When the (100) ScRu2P2 surface in #139 (thickness t = 4.0 Å) is calculated with DFT-r2SCAN, the mean NN distance is 2.334 Å, the slab thickness d between the centres of the outermost atoms is 2.279 Å and the min. internuclear distance is 2.261 Å.

We ran DFT-r2SCAN on the (11-20) La2NiTiO6 surface in #148 (thickness t = 5.6 Å) (remark: not the ground state) and found that its electron affinity (EA) is 3.28 eV.